[transition-state theory on ωB97M-V//r2SCAN+rVV10] silicon (100)-(2×1) with a single hydrogen on each dimer atom, etch step (*Si)2SiF2 + HF(g) + HF(g) → (*Si)SiF3 + *SiH + HF(g) (HF breaking the Si-Si back bond, with a second HF as the proton's relay; once the site has reacted with 1 HF), periodic surface cell, 1.18 nm² in area (remark: r2SCAN+rVV10 missed its lab check on barriers; other bonds change too): lg(k/s⁻¹) at 25 °C, reactant already adsorbed = -17.7, lg(k/s⁻¹) at 250 °C, reactant already adsorbed = -5.4, lg(k/s⁻¹) at 600 °C, reactant already adsorbed = 1.1
[ωB97M-V//ωB97X-D3(BJ)] the gas-phase dissociative electron attachment e⁻ + MgBr2 → MgBr + Br⁻ (remark: not checked against measurements): thermochemical onset at 0 K = 0.86 eV
[transition-state theory on ωB97M-V//r2SCAN+rVV10] OH-terminated a-WO3 (4.1 OH/nm²) as a model for tungsten native oxide, reaction [C4H9S]* + MoO2Cl2 → Cl* + [C4H9S]MoO2Cl at a full inhibitor layer of butanethiol (bound by BuSH + OH* → C4H9S* + H2O; 4.1 per nm²), less one molecule per cell,, 1.46 nm² supercell, gas pressure 10 Pa (remark: not checked against measurements; from a constrained structure, not a true saddle; in the adsorbed product the ligand only bridges to the surface; one patch of a glass that a learned potential made; other bonds change too; with estimated vibrations): base-10 logarithm of the reverse rate coefficient in s⁻¹ at 400 °C = 10.0
[HSE06 on r2SCAN geometries] low-density amorphous InGaZnO4 (4.75 g/cm³), In atom (neighbours O at 2.04, 2.16 and 2.16 Å; nearest metal Zn at 2.96 Å; 1.96 Å from the defect) with the most spin in its sphere at an O vacancy (charge +1; the missing O was bonded to 2 In and 1 Zn; nearest metals In at 2.0 Å, In at 2.5 Å, Zn at 2.7 Å, Ga at 3.3 Å and In at 3.6 Å) (remark: a learned potential made the glass; this form is never the stable one in HSE06): s contribution to the local spin moment in the PAW sphere = 0.171 electrons, p component of the local spin magnetization in the PAW sphere = 0.091 electrons, l = 2 spin population in the atom's PAW augmentation sphere = 0.001 electrons
[unimolecular rate theory on ωB97M(2)//PBE0-D3(BJ)] gaseous CH2CHCHCH2, 10 Pa in 100 Pa N2 (remark: the same calculation in ωB97M-V missed its lab check on main-group rates; faster routes may be missing): log10 of an upper bound on the summed rates of all one-step unimolecular decomposition channels in s⁻¹ at 100 °C = -41.7, log10 of an upper bound on the summed rates of all one-step unimolecular decomposition channels in s⁻¹ at 200 °C = -29.2, log10 of an upper bound on the summed rates of all one-step unimolecular decomposition channels in s⁻¹ at 300 °C = -21.0, log10 of an upper bound on the summed rates of all one-step unimolecular decomposition channels in s⁻¹ at 400 °C = -15.2
[scalar-relativistic r2SCAN] an isolated pair of neutral C and Br atoms, lowest electronic state found: energy of the highest occupied orbital at an internuclear distance of 1.5 Å = -4.37 eV, energy of the highest occupied orbital at an internuclear distance of 1.6 Å = -4.70 eV
[r2SCAN meta-GGA] amorphous mixed oxide of indium, gallium and zinc in the atomic proportions 2:2:1, Ga atom (bonded to 4 O; 3.99 Å from the defect) at interstitial H (charge -1; as H on metal; nearest metals In at 1.8 Å, Ga at 2.7 Å, In at 2.9 Å, Ga at 3.3 Å and Ga at 3.7 Å) (remark: such values missed their lab check; a learned potential made the glass; usually not the lowest form at this charge; includes a lasting rearrangement of the glass): NQCC C_Q for Ga-71 = 16.0 MHz, η (EFG) = 0.60
[HSE06 hybrid DFT] bixbyite Dy2O3, As_Dy, Wyckoff 8a site, 6-fold coordinated by O, mean neighbour distance 2.28 Å: shortest As–O bond length, q = +2 = 1.88 angstrom, off-center displacement of As (charge state +2) = 0.00 angstrom, shortest As–O bond length, q = 0 = 1.86 angstrom, off-center displacement of As (charge state 0) = 0.36 angstrom, shortest As–O bond length, q = -2 = 2.11 angstrom, off-center displacement of As (charge state -2) = 0.97 angstrom
[PBEsol + Boltzmann transport] AlNi2Sc [Fm-3m, No. 225] (remark: the same calculation in r2SCAN missed its lab check): EMFP at 295 K (ρλ product / phonon-limited resistivity) = 6.86 nm, current-weighted average mean free path of electrons at 295 K = 7.41 nm
[r2SCAN meta-GGA] oxygen vacancy in amorphous In–Ga–Zn–O (In:Ga:Zn = 1:2:1), mean of O bonded to 1 Ga and 3 Zn (remark: a learned potential made the glass; not checked against measurements): energy offset from the mean O site, q = +2 = 0.19 eV
[ωB97M-V//ωB97X-D3(BJ)] the gas-phase dissociative electron attachment e⁻ + BCl(NEtMe) → BCl + NEtMe⁻ (remark: not checked against measurements): thermochemical onset at 0 K = 2.96 eV
[r2SCAN+rVV10] amorphous Si3N4 with 4.3×10¹⁴ cm⁻² NH2 and 4.3×10¹⁴ cm⁻² NH, Mo(CO)6 adsorbed on a full inhibitor layer of hexafluoroacetylacetone (enol) (bound by Hhfac + NH2* → C5HO2F6* + NH3; 1.7 per nm²), 1.16 nm² of surface per supercell (remark: not checked against measurements; one patch of a glass that a learned potential made; the slab has a lower form): adsorption energy for molecular (undissociated) adsorption, negative if favourable = -0.53 eV
[r2SCAN+rVV10] AlMe2Cl on the (100) face of bare NiO, molecular adsorption, coverage 0.73 nm⁻² (remark: not checked against measurements; no Hubbard U): adsorption energy relative to half a free dimethylaluminium chloride molecule, [AlMe2Cl]2 = -1.87 eV
[DD-PBE0 on HSE06 geometries] θ-Al2O3 [C2/m, No. 12], H_i, charge 0, spin 1/2, about Cs symmetry, nucleus: O with 4 Al at 1.82 to 2.00 Å, 2.25 Å from the atom with the most spin, mean of 2 alike (remark: this charge is never the stable one): ¹⁷O Fermi contact term = -23.0 MHz, ¹⁷O anisotropic HFCC A_aniso (A∥ = A_iso + 2A_aniso) = -4.97 MHz, ¹⁷O CQ = -0.90 MHz, spin density integrated over the atom's Voronoi cell = 0.027 electrons
[r2SCAN meta-GGA] amorphous mixed oxide of indium, gallium and zinc in the atomic proportions 4:1:1, O atom (bonded to 3 In and 1 Ga; 3.72 Å from the defect) at an O vacancy (charge 0; the missing O was bonded to 3 In and 1 Zn; nearest metals In at 1.7 Å, In at 2.1 Å, Zn at 2.3 Å, In at 2.4 Å and Zn at 3.3 Å) (remark: such values missed their lab check; a learned potential made the glass; it may ionize in a larger cell): ¹⁷O QCC (C_Q) = 2.04 MHz, η (EFG) = 0.77
[r2SCAN+rVV10] a-SiC:H with 42 at.% H (modeled as Si40C44H60), reaction Si-C + HF → Si-F + H-C of one molecule with one Si-C bond, at one 1.9 Å bond picked for a low transition state, with the attacked Si bonded to 4 C, and the leaving C to 4 Si at angles of 86°, 121° and 122° to the bond, at the transition state (remark: the glass is a bond-switching model): imaginary-mode wavenumber with the rest of the host held rigid = 222 cm⁻¹, distance between the attacked Si and the leaving C = 2.10 angstrom, r(Si_attacked–F_molecule) = 2.11 angstrom, distance of the transferred hydrogen atom from the molecule's fluorine atom = 1.35 angstrom, distance between the leaving C and the transferred H = 1.20 angstrom
[harmonic transition-state theory on optB88-vdW//rev-vdW-DF2] decomposition of CHNH* to HCN* and H* on the Sc/Si-terminated (010) surface of ScSi indexed with c < a < b (remark: the same calculation in rev-vdW-DF2 missed its lab check on barriers): log10 k_fwd (s⁻¹) at 200 °C = -0.5, log10 k_fwd (s⁻¹) at 300 °C = 1.9, log10 k_fwd (s⁻¹) at 400 °C = 3.7, log₁₀(k_−1/s⁻¹), reverse step, per site with θ = 1 for each reacting adsorbate, T = 300 °C = -0.4
[ωB97M-V/C-PCM//B3LYP-D4] Si(NHSiH3)3-NH2 + N(CH3)4⁺/OH⁻ reaction in water (Si–N cleavage, silicon nitride cluster model), associative mechanism, 3 additional explicit waters, preformed etchant complex at 1 mol/L (remark: this method missed its lab check): relative Gibbs energy of the pre-reactive complex (25 °C, separated reactants as zero) = 16.7 kJ mol⁻¹, G(TS1) − G(separated reactants) for Si–O formation at 25 °C = 53.0 kJ mol⁻¹, ΔG of the first intermediate (adduct) vs. separated reactants at 25 °C = 16.1 kJ mol⁻¹, TS2 free energy referenced to the free reactants (H-transfer step, T = 25 °C) = 35.5 kJ mol⁻¹, G_rel of intermediate 2 (adduct, 25 °C, reference: reactants at infinite separation) = 3.5 kJ mol⁻¹, ΔG(TS3, Si–N cleavage) vs. separated reactants at 25 °C = 3.0 kJ mol⁻¹
[transition-state theory on optB88-vdW//r2SCAN+rVV10] bare Pt(111), HfI4 adsorbed, 1.07 nm² cell (remark: not checked against measurements; its electronic state is in doubt): Arrhenius activation energy of molecular desorption at 250 °C = 3.51 eV, log10 of the molecular desorption rate constant in s⁻¹ at 150 °C = -24.0, log10 of the molecular desorption rate constant in s⁻¹ at 250 °C = -16.0, log10 of the molecular desorption rate constant in s⁻¹ at 350 °C = -10.6, log10 of the molecular desorption rate constant in s⁻¹ at 450 °C = -6.7
[HISS] monoclinic O2Zr, V_Zr, net magnetization 0 μB (q = -2), 1 μB (q = -3), metastable geometry for q = -3 (remark: one charge is never the lowest (negative U); a lower electronic state was found; such values missed their lab check): reorganization energy in charge state -2, from the optimized geometry of charge state -3 = 3.96 eV
[ωB97X-D3(BJ)] transition state of the gas-phase oxidative addition Ir(MeCp) + CH3OH → IrH(CH3O)(MeCp), singlet reaction channel: length of the O-H bond being cleaved = 1.19 angstrom, order of the breaking oxygen-hydrogen bond from Mayer analysis = 0.48, d(Ir–O) of the forming bond = 2.06 angstrom, Mayer's bond order for the nascent iridium-oxygen bond = 0.46, d(Ir–H) of the forming bond = 1.74 angstrom, Mayer's bond order for the nascent iridium-hydrogen bond = 0.53
[r2SCAN+rVV10] (0001) face of ruthenium with atomic oxygen adsorbed in one of every four hcp hollows (2×2 periodicity), reaction aniline → NHPh* + H* (by N-H scission, on the surface's metal atoms), 1.01 nm² of surface per supercell: N–H separation at the saddle point for the bond that breaks = 1.54 angstrom, lower bound on the imaginary frequency of the transition state = 1212 cm⁻¹
[r2SCAN meta-GGA] wurtzite AlN containing 25 at.% scandium relative to total cations, (0001) epitaxial film, -1% biaxial strain, alloy modeled by one Al36Sc12N48 SQS (remark: the same calculation in r2SCAN+rVV10 missed its lab check): kt2 (electromechanical coupling) = 11.2 %
[transition-state theory with Eckart tunneling on ωB97M-V//ωB97X-D3(BJ)] the gas-phase protolysis MoH2Cp2 + CH3OH → MoH2(CH3O)Cp + CpH (remark: this method missed its lab check on rates): log10 of the bimolecular rate constant in cm³/(molecule·s) at 100 °C (high-pressure limit) = -38.7, log10 of the bimolecular rate constant in cm³/(molecule·s) at 200 °C (high-pressure limit) = -33.7, log10 of the bimolecular rate constant in cm³/(molecule·s) at 300 °C (high-pressure limit) = -30.3, log10 of the bimolecular rate constant in cm³/(molecule·s) at 400 °C (high-pressure limit) = -27.9
[DFT-LDA] wurtzite GaN with Y on 33.3% of the cation sites, stress-free, one quasi-random Ga32Y16N48 cell, single domain (remark: the same calculation in r2SCAN+rVV10 missed its lab check): d33 = 18.6 pm/V, d31 = -8.1 pm/V, d15 = -6.3 pm/V, effective d33,f of a film clamped by its substrate, along c = 9.27 pm/V
[DFT-LDA] monoclinic (P21/c) Hf0.5Zr0.5O2 with Be on 9.38% of the cation sites and compensating vacancies on 4.69% of the O sites, stress-free, one quasi-random Zr15Hf14Be3O61 cell (remark: not checked against measurements): shortest axis of the pseudocubic unit cell = 5.076 angstrom, intermediate-length cell edge in the pseudocubic setting = 5.122 angstrom, pseudocubic long-axis length = 5.246 angstrom
[ωB97M-V//ωB97X-D3(BJ)] the gas-phase dissociative electron attachment e⁻ + Sb(OEt)3 → Sb(OEt)2 + OEt⁻ (remark: not checked against measurements): thermochemical onset at 0 K = 1.65 eV
[r2SCAN meta-GGA] Al3Ta [I4/mmm, No. 139], V_Ta, Al3Ti-type structure: point-defect relaxation volume from a 256-site supercell calculation = -2.2 Å3, shortest vacancy–Al distance = 2.59 angstrom
[HSE06 on r2SCAN+rVV10 geometries] wurtzite GaN co-doped with Ca (12.5% of cation sites) and Ti (12.5% of cation sites), zero pressure, single Ga36Ca6Ti6N48 SQS realization, uniform (no nucleation or domain walls) switching through the layered hexagonal structure (remark: not checked against measurements): ferroelectric switching barrier = 311.1 meV per formula unit
[ωB97M-V//ωB97X-D3(BJ)] the gas-phase dissociative electron attachment e⁻ + MoCp(OMe) → Mo(OMe) + Cp⁻ (remark: not checked against measurements): thermochemical onset at 0 K = 2.42 eV
[rev-vdW-DF2] SiH3CH3* on Si-terminated TiSi2(021) (C49 phase, cell with a < c < b) (remark: this method missed its lab check on binding energies): harmonic free energy of adsorption at 10 Pa and 200 °C = 0.79 eV, harmonic free energy of adsorption at 10 Pa and 300 °C = 1.01 eV, harmonic free energy of adsorption at 10 Pa and 400 °C = 1.23 eV
[r2SCAN-D4//ωB97X-D3(BJ)] gas-phase dissociative electron attachment e⁻ + HfCpH3 → HfCpH2⁻ + H (remark: not checked against measurements; a ground state's spin is unsure): thermochemical onset at 0 K = 2.86 eV